Simulation summary

transition-state theory on RPBE with r2SCAN+rVV10's prefactor run on single bismuth atom on the (100) face of aluminum (remark: the same calculation in r2SCAN+rVV10 missed its lab check on barriers) finished: hop frequency per pathway in the easiest direction at 25 °C = 340 s⁻¹, hop frequency per pathway in the easiest direction at 100 °C = 29000 s⁻¹, hop frequency per pathway in the easiest direction at 250 °C = 4.6e+06 s⁻¹, hop frequency per pathway in the easiest direction at 400 °C = 7.7e+07 s⁻¹
transition-state theory on PBEsol with r2SCAN+rVV10's prefactor run on a single Zn adatom on Cu(100) (remark: the same calculation in r2SCAN+rVV10 missed its lab check on barriers) finished: hop frequency per pathway in the easiest direction at 25 °C = 1.2e+06 s⁻¹, hop frequency per pathway in the easiest direction at 100 °C = 2.4e+07 s⁻¹, hop frequency per pathway in the easiest direction at 250 °C = 7.5e+08 s⁻¹, hop frequency per pathway in the easiest direction at 400 °C = 5e+09 s⁻¹